Simulation summary

Crystal & Case & Functional & Remark & Result \\
\hline
the aqueous cleavage of the In-P bond of In(OH)2(H2O)-PH2 (a cluster model of InP) by acid hydrolysis with H3O⁺ & 3 further explicit waters, etchant at 1 mol/L, hydrolysis & ωB97M-V/C-PCM//B3LYP-D4 & this method missed its lab check; includes the metal's uptake of water; the metal may hold too few waters & complexation free energy at 25 °C (reactant complex minus separated reactants) -50.9 kJ mol⁻¹; G_rel of the first TS (H transfer) at 25 °C, referenced to the free reactants 56.3 kJ mol⁻¹; Gibbs free energy of the intermediate (bond intact, no new ligand other than water on the metal) relative to the separated reactants at 25 °C -5.9 kJ mol⁻¹; ΔG_TS2 relative to the free reactants (In-P breaking, T = 25 °C) 0.7 kJ mol⁻¹; product-complex free energy at 25 °C, referenced to the free reactants 1.0 kJ mol⁻¹ \\
aqueous cleavage of the Si-N bond of Si(NH2)-NH at a corner of the cage Si4(NH)6, whose other corners bear H (a cluster model of silicon nitride) by acid hydrolysis with H3O⁺ & microsolvated by 3 extra waters, 1 mol/L etchant, associative route & r²SCAN-D4/SMD//B3LYP-D4 & this method missed its lab check & complexation free energy at 25 °C (reactant complex minus separated reactants) -20.4 kJ mol⁻¹; first transition-state free energy referenced to the reactants at infinite separation (silicon–oxygen bond formation, 25 °C) -3.8 kJ mol⁻¹; ΔG(INT) vs. separated reactants (adduct, 25 °C) -19.9 kJ mol⁻¹; ΔG_TS2 relative to the free reactants (Si-N breaking, T = 25 °C) -16.1 kJ mol⁻¹; product-complex free energy at 25 °C, referenced to the free reactants -155.5 kJ mol⁻¹ \\
aqueous cleavage of the Ge-F bond of [GeF5-F]²⁻ by acid hydrolysis with H3O⁺ & explicit solvation by 3 extra waters, 1 molar etchant, dissociative channel & LC-ωPBE-D3(BJ)/SMD//B3LYP-D4 & this method missed its lab check & complexation free energy at 25 °C (reactant complex minus separated reactants) 8.3 kJ mol⁻¹; Gibbs energy of the first transition state relative to the separated reactants (Ge-F breaks and H transfer, 25 °C) 70.0 kJ/mol; ΔG(separated reactants → intermediate) for bond cleavage without replacement at 25 °C 64.1 kJ mol⁻¹; Gibbs free energy of TS2 (Ge–O bond formation) relative to the separated reactants at 25 °C 71.0 kJ mol⁻¹; product-complex free energy at 25 °C, referenced to the free reactants 16.8 kJ mol⁻¹ \\
oxidation of the Ge–H bond in the germanium cluster model GeH(GeH3)2-H by HO2⁻ in water & no further explicit waters, etchant at 1 mol/L, one-step oxidation & ωB97M-V/SMD//B3LYP-D4 & this method missed its lab check; with so few waters the separated reactants lie too high, so the etchant seems too reactive & complexation free energy at 25 °C (reactant complex minus separated reactants) 23.8 kJ mol⁻¹; product-complex free energy at 25 °C, referenced to the free reactants -338.5 kJ mol⁻¹ \\
aqueous oxidation of the Si-C bond of Si(OH)3-CH3 (a cluster model of a low-k organosilicate) by peracetic acid & with 3 extra water molecules treated explicitly, 1 mol L⁻¹ etchant, oxidation via a multistep mechanism & ωB97M-V/C-PCM//B3LYP-D4 & this method missed its lab check & complexation free energy at 25 °C (reactant complex minus separated reactants) 22.1 kJ mol⁻¹; first transition-state free energy referenced to the reactants at infinite separation (silicon–oxygen bond formation, 25 °C) 111.0 kJ mol⁻¹; ΔG(INT) vs. separated reactants (adduct, 25 °C) 96.8 kJ mol⁻¹; product-complex free energy at 25 °C, referenced to the free reactants -320.1 kJ mol⁻¹ \\
water attack on cluster-modeled InAs (In(OH)2(H2O)-AsH2) with In-As bond rupture in aqueous solution & hydrolysis in pure water, 3 additional explicit water molecules & ωB97M-V/SMD//B3LYP-D4 & this method missed its lab check; includes the metal's uptake of water; the metal may hold too few waters & complexation free energy at 25 °C (reactant complex minus separated reactants) -1.1 kJ mol⁻¹; G_rel of the first TS (H transfer) at 25 °C, referenced to the free reactants 97.8 kJ mol⁻¹; Gibbs free energy of the intermediate (bond intact, no new ligand other than water on the metal) relative to the separated reactants at 25 °C 41.4 kJ mol⁻¹; ΔG_TS2 relative to the free reactants (In-As breaking, T = 25 °C) 54.0 kJ mol⁻¹; product-complex free energy at 25 °C, referenced to the free reactants 46.9 kJ mol⁻¹ \\
Ge-Ge bond cleavage in Ge(GeH3)(OH)2-GeH3 (a cluster model of germanium) by H2F3⁻ in aqueous solution & microsolvated by 3 extra waters, 1 mol/L etchant, associative route & r²SCAN-D4/SMD//B3LYP-D4 & this method missed its lab check & complexation free energy at 25 °C (reactant complex minus separated reactants) 13.3 kJ mol⁻¹; first transition-state free energy referenced to the reactants at infinite separation (germanium–fluorine bond formation, 25 °C) 45.3 kJ mol⁻¹; ΔG for forming the first intermediate, an adduct, from the separate reactants at 25 °C 36.6 kJ mol⁻¹; Gibbs free energy ΔG at 25 °C of the second transition state, in which the Ge–Ge bond breaks, referenced to infinitely separated reactants 108.3 kJ mol⁻¹; Gibbs free energy of the second intermediate (bond cleaved, new group on the central atom) relative to the separated reactants at 25 °C 100.0 kJ mol⁻¹; ΔG‡ of TS3 (step with 2 H transfers) with respect to the separated reactants at 25 °C 96.5 kJ mol⁻¹ \\
aqueous hydrolysis of the silicon–nitrogen bond by H2O in silicon nitride modeled as the Si(OH)3-NH2 cluster & 1 further explicit water, in pure water, associative path & LC-ωPBE-D3(BJ)/SMD//B3LYP-D4 & this method missed its lab check & complexation free energy at 25 °C (reactant complex minus separated reactants) 14.5 kJ mol⁻¹; ΔG‡(TS1) relative to separated reactants (Si–O formation + 2 H transfers, 25 °C) 64.4 kJ mol⁻¹; ΔG(INT) vs. separated reactants (adduct, 25 °C) -6.8 kJ mol⁻¹; ΔG_TS2 relative to the free reactants (Si-N breaking, T = 25 °C) 6.0 kJ mol⁻¹; product-complex free energy at 25 °C, referenced to the free reactants -32.7 kJ mol⁻¹ \\
aqueous cleavage of the Ti-N bond of Ti(NH2)3-NHTi(NH2)3 (a cluster model of a nitrogen-rich nitride of Ti) by F⁻ & with 3 extra explicit water molecules and 1 M etchant, route where the new group first attaches to the metal & PBE0-D3(BJ)/SMD//B3LYP-D4 & this method missed its lab check; includes the metal's uptake of water; the metal may hold too few waters; forms with a further bridge, which can be much lower, were left out & complexation free energy at 25 °C (reactant complex minus separated reactants) -249.4 kJ mol⁻¹; first transition-state free energy referenced to the reactants at infinite separation (titanium–fluorine bond formation, 25 °C) -231.9 kJ mol⁻¹; Gibbs energy with respect to the infinitely separated reactants of the intermediate with the bond intact and a new group other than water coordinated to the metal at 25 °C -277.8 kJ mol⁻¹; product-complex free energy at 25 °C, referenced to the free reactants -265.9 kJ mol⁻¹ \\
NH3-assisted hydrolysis of the Si–F bond in Si(OSiH3)3–F (a cluster model of fluorinated SiO2) in aqueous solution & microsolvated by 3 extra waters, 1 mol/L etchant, associative route & ωB97M-V/C-PCM//B3LYP-D4 & this method missed its lab check & complexation free energy at 25 °C (reactant complex minus separated reactants) 35.5 kJ mol⁻¹; first transition-state free energy referenced to the reactants at infinite separation (silicon–oxygen bond formation, 25 °C) 51.7 kJ mol⁻¹; ΔG for forming the first intermediate, an adduct, from the separate reactants at 25 °C 42.2 kJ mol⁻¹; ΔG(separated reactants → adduct Int2) at 25 °C 17.0 kJ mol⁻¹; Gibbs free energy change from the isolated reactants to transition state 3 (silicon–fluorine bond scission) at 25 °C 31.8 kJ mol⁻¹; product-complex free energy at 25 °C, referenced to the free reactants 14.0 kJ mol⁻¹ \\
the aqueous cleavage of the Si-Cl bond of SiH(SiH3)2-Cl (a cluster model of silicon after a halogen's etch) by water & 3 further explicit waters, in pure water, associative path & DLPNO-CCSD(T)/CBS//B3LYP-D4 plus ωB97M-V/SMD solvation & this method missed its lab check & complexation free energy at 25 °C (reactant complex minus separated reactants) 26.2 kJ mol⁻¹; ΔG(INT) vs. separated reactants (adduct, 25 °C) 25.9 kJ mol⁻¹; ΔG‡ of the second TS (Si–Cl scission with H transfer, 25 °C) measured from the separated reactants 36.4 kJ mol⁻¹; product-complex free energy at 25 °C, referenced to the free reactants 17.3 kJ mol⁻¹ \\
Zr–O bond cleavage in Zr(OH)3-OZr(OH)3 (a cluster model of ZrO2) by Cl⁻ in aqueous solution & with 3 extra explicit water molecules and 1 M etchant, route where the new group first attaches to the metal & PBE0-D3(BJ)/SMD//B3LYP-D4 & this method missed its lab check; includes the metal's uptake of water; the metal may hold too few waters; forms with a further bridge, which can be much lower, were left out & complexation free energy at 25 °C (reactant complex minus separated reactants) -42.3 kJ mol⁻¹; first transition-state free energy referenced to the reactants at infinite separation (zirconium–chlorine bond formation, 25 °C) -21.1 kJ mol⁻¹; Gibbs energy with respect to the infinitely separated reactants of the intermediate with the bond intact and a new group other than water coordinated to the metal at 25 °C -48.1 kJ mol⁻¹; ΔG_TS2 relative to the free reactants (Zr-O breaking, T = 25 °C) -3.3 kJ mol⁻¹; product-complex free energy at 25 °C, referenced to the free reactants -12.5 kJ mol⁻¹ \\